First-principles data

1. ZnGaBi [F-43m]: r2SCAN real relative permittivity (n² − k²) at 633 nm -26, ε″(633 nm) 24